Calculated properties

When C12H15N5O5 (space group P-1) is calculated with r2SCAN+rVV10, the electron density-of-states effective mass is 6.0 m_0, the effective density of states for electrons at T = 300 K is 3.7e+20 per cm³, the CB1–CB2 separation is 0.07 eV, the valence-band hole effective mass is 9.2 m_0, the effective hole mass for density of states calculations is 7.7 m_0 and the VB effective density of states at 300 K is 5.4e+20 per cm³.
We ran r²SCAN on Y3AuN (space group Pm-3m) and found that its L* (CIELAB colour) is 72, its colour parameter a* is -5, its CIELAB b* is -3 and its CIELAB chroma is 6.
We ran r2SCAN+rVV10 on LiBiUS4 (space group Imma) and found that its electric field gradient (EFG) V_zz at lithium nuclei is 0.00 ×10²¹ V/m², its electric field gradient (EFG) V_zz at bismuth nuclei is -9.39 ×10²¹ V/m², its asymmetry parameter of the electric field gradient at Bi is 0.66, its modulus of the bismuth nuclear quadrupole coupling e²Qq/h is 95.8 MHz and its highest-frequency Bi NQR line is 15.4 MHz.
When Ir2CuZn (space group C2/m) is calculated with r²SCAN, the ε_2^inter(3 eV) is 14 and the ε_2^inter(5 eV) is 7.2.